Computed values

With TPSS, we obtain for Mg₁₂S₁₀SeTe (space group #5) (remark: doubtful: it includes the strain energy of another functional's geometry) a formation energy of -1.42 eV/atom. Calculations on LaIrSbO (space group P4/nmm) with HSE06 (remark: doubtful: it includes the strain energy of another functional's geometry) yield a formation energy of -1.88 eV/atom. Calculations on NbO₅V (space group #11) with MS1 (remark: doubtful: it includes the strain energy of another functional's geometry) yield a formation energy of -2.49 eV/atom. With PET-OMAD-S (machine-learned potential), we obtain for AgGa₂In₂Li₂NaS₈ (space group #5) a formation energy of -0.83 eV/atom. Calculations on LaRhBN (space group P4/nmm) with GGA-PBEsol yield a formation energy of -1.18 eV/atom. Calculations on Pt3TiTeSe7 (space group Cm) with rev-vdW-DF2 (remark: doubtful: it includes the strain energy of another functional's geometry) yield a formation energy of -0.50 eV/atom. Calculations on CHfSZr (space group #160) with r²SCAN yield a formation energy of -1.56 eV/atom. With mBEEF, we obtain for IrNiY₂ (space group #225) (remark: doubtful: it includes the strain energy of another functional's geometry) a formation energy of -0.62 eV/atom. With MACE-MPA-0 (machine-learned potential), we obtain for Au₃Mg₂Ti (space group #123) a formation energy of -0.51 eV/atom. Calculations on Ni₂Ru₂W (space group #12) with GGA-PBEsol yield a formation energy of 0.01 eV/atom. Calculations on AlMg₂Pt (space group #194) with r²SCAN yield a formation energy of -0.77 eV/atom. Calculations on Ti2Co3NiAl10 (space group Amm2) with r²SCAN yield a formation energy of -0.51 eV/atom. With GGA-PBEsol, we obtain for ordered MgHf₀.₅Ti₁.₅O₅ (space group #8) a formation energy of -3.12 eV/atom. With rVV10, we obtain for ordered WSe₀.₅Te₁.₅ (space group #10) a formation energy of -0.08 eV/atom. Calculations on IrSc₂ (space group #227) with TM (remark: doubtful: it includes the strain energy of another functional's geometry) yield a formation energy of -0.67 eV/atom. With vdW-DF-cx, we obtain for CrRuTa₆ (space group #139) (remark: doubtful: it includes the strain energy of another functional's geometry) a formation energy of -0.14 eV/atom. Calculations on a freestanding sheet of SeTe₂ (space group #160) (1-layer-thick film) with HSE06+D3(BJ) (remark: doubtful: it includes the strain energy of another functional's geometry) yield a formation energy of 0.26 eV/atom. With HSE06, we obtain for BLa₂Pd₆ (space group #164) (remark: doubtful: it includes the strain energy of another functional's geometry) a formation energy of -0.88 eV/atom. With GGA-PBEsol, we obtain for BaPb₃S₃Se (space group #139) a formation energy of -0.92 eV/atom. With r2SCAN+D3(BJ), we obtain for BiSb3Se2Te4 (space group Pm) a formation energy of -0.23 eV/atom. Calculations on AgPd₂Pt₈ (space group #12) with PET-OMat-S (machine-learned potential) yield a formation energy of -0.01 eV/atom. With mBEEF, we obtain for ordered ReS₀.₅Se₀.₅Te (space group #2) (remark: doubtful: it includes the strain energy of another functional's geometry) a formation energy of -0.25 eV/atom. With HSE06, we obtain for Ge₃NiRu₃Zr₂ (space group #38) a formation energy of -0.63 eV/atom. With SG4, we obtain for Mg5CdLa8Ge2 (space group I4/mmm) a formation energy of -0.31 eV/atom. With GGA-PBEsol, we obtain for LiTlZnSe2 (space group C2/m) a formation energy of -0.71 eV/atom. With BEEF-vdW, we obtain for Ga₂Ge₂Y₃ (space group #12) a formation energy of -0.72 eV/atom. With PET-OMat-S (machine-learned potential), we obtain for Al₂C₄Ti₃W₃ (space group #156) a formation energy of -0.43 eV/atom. With HSE06, we obtain for Ag₄SbSe₄ (space group #12) (remark: doubtful: it includes the strain energy of another functional's geometry) a formation energy of -0.10 eV/atom. With r²SCAN, we obtain for Ag₃In₃Mg (space group #148) a formation energy of -0.09 eV/atom. Calculations on ordered Hf₀.₇₅Zr₀.₂₅Se₁.₂₅Te₀.₇₅ (space group #8) with r2SCAN+D3(BJ) yield a formation energy of -1.34 eV/atom. With r2SCAN+D3(BJ), we obtain for ordered Ta₁.₅Nb₀.₅SnO₆ (space group #1) a formation energy of -2.72 eV/atom. Calculations on W2AlInO8 (space group Cm) with HSE06 yield a formation energy of -2.19 eV/atom.